{"formula": "C5H13Cl3N2Zn", "sg": "P21", "xc": "LDA", "direction-averaged hole mass mh (harmonic mean) [mₑ]": 3.534}
{"formula": "Li₄CuBr₅", "sg": "R3m", "case": "-1% uniaxial strain along [11-20]", "xc": "PBEsol", "direction-averaged hole mass mh (harmonic mean) [mₑ]": 1.081, "strain energy [meV atom⁻¹]": 0.193, "uniaxial stress (+ tensile, − compressive) [GPa]": -0.231}
{"formula": "SiCl₃At", "sg": "Pmn2₁", "xc": "rev-vdW-DF2", "remark": "doubtful", "direction-averaged hole mass mh (harmonic mean) [mₑ]": 5.492}
{"formula": "Cd7MgSeTe7", "sg": "R3m", "xc": "r2SCAN", "direction-averaged hole mass mh (harmonic mean) [mₑ]": 0.276}